DFT results

Task: estimate the MACE-MPA-0 (machine-learned potential) result for Ga3Al2As2Sb3 [I-4m2].
Answer: volume 27.2 Å³ per atom

Task: estimate the HSE12 result for the hexagonal Pt3Al2 (0001) surface [P6_3/mmc, hexagonal] (19.4 Å thick).
Answer: calculated band gap 0.00 eV

Task: estimate the HSE result for a neutral Au vacancy defect (site 2 of 3) in orthorhombic PdAu5In2 [Pbam, orthorhombic] (32-atom cell, μ_i = μ_i(pure element)) (remark: doubtful: it includes the strain energy of another functional's geometry).
Answer: defect formation energy 0.34 eV

Q: What does r²SCAN give for a neutral In-on-Zn antisite in Zn2In3 [P63/mmc] (30-atom cell)?
A: The density of states within about 0.4 eV of the Fermi level is 0.348 states/eV per atom.

Q: What does HSE give for tetragonal CoNiCuAl3 [P4mm, tetragonal] (remark: doubtful: it includes the strain energy of another functional's geometry)?
A: The energy of formation is -0.50 eV per atom.

Q: What does SCAN give for the orthorhombic LiMgInO3 (0 1 0) surface [Imm2, orthorhombic] (8.6 Å thick)?
A: The ionization potential is 5.67 eV.

Task: estimate the PBEsol+SOC result for Rh substituting for Pb in tetragonal PbTiO3 [P4mm] (1 in 8).
Answer: net spin moment of the cell 0.932 μB, largest spin moment on one atom 0.673 μB and largest orbital moment on one atom, in size 0.538 μB

Task: estimate the r²SCAN result for a free-standing 2D crystal of monoclinic ordered GaSe0.75S0.25 [Cm, monoclinic] (1 layer thick) (remark: doubtful: it includes the strain energy of another functional's geometry).
Answer: energy of formation -0.71 eV per atom

Q: What does r²SCAN give for the tetragonal La2Sb (1 0 1) surface [P4/nmm, tetragonal] (12.3 Å thick)?
A: The surface energy is 0.97 J/m².

Task: estimate the BEEF-vdW result for monoclinic Rh2AgAuP4O16 [C2/m, monoclinic].
Answer: density of states within about 0.4 eV of the Fermi level 0.479 states/eV per atom and largest spin moment on one atom 0.001 μB

Task: estimate the HSE result for the monoclinic YWN3 (0 1 0) surface [C2/m, monoclinic] (7.1 Å thick).
Answer: electron affinity 3.33 eV

Q: What does HSE give for TiAg3Zn12 [P4/mmm]?
A: The density of states within about 0.4 eV of the Fermi level is 0.237 states/eV per atom.